DFT results

With GGA-PBE, we obtain for Ba2SrSnHf4O12 in I4/mmm a mean electron effective mass of 0.96 m_e. Calculations on an atomically thin sheet of 1T-HfS2 (number of layers: 3) with LDA yield a mean electron effective mass of 0.42 m_e. Calculations on Ge4Se3S in R3m with rVV10 yield a mean electron effective mass of 0.34 m_e. With GGA-PBE, we obtain for Al2InGa3P6 in Cm (remark: doubtful) a mean electron effective mass of 0.37 m_e. Calculations on an atomically thin sheet of Sb2Te3 in R-3m (1L) with r²SCAN yield a mean electron effective mass of 0.11 m_e. With MS2, we obtain for ordered Ge0.5Sn0.25Si0.25O2 in Immm a mean electron effective mass of 0.25 m_e. Calculations on Rb4SeS in P4/mmm with GGA-PBE yield a mean electron effective mass of 0.33 m_e. With LDA, we obtain for Hf3S5Te in R3 a mean electron effective mass of 0.48 m_e. With vdW-DF, we obtain for ordered Mg1.5Zn0.5SiO4 in P-3m1 a mean electron effective mass of 0.39 m_e. With mBJ, we obtain for CdCO3 in Pnma a mean electron effective mass of 0.71 m_e. With LDA, we obtain for ordered Sc0.5In0.5N in C2/m a mean electron effective mass of 0.45 m_e. With PBE+D3(BJ), we obtain for a sheet of BiSbS3 in P21/m (1 layer) a mean electron effective mass of 0.17 m_e.